DFT results

compound; space group; theory; total energy with respect to the P-3m1-ordered phase [meV per atom]
Sn3GeSe8; C2/m; PET-MAD-S 1.6+D3(BJ) (machine-learned potential); 0.048